Calculated properties

## P2NBr7 in C2/m
r2SCAN+rVV10 results
mean atomic volume: 31.8 A^3/atom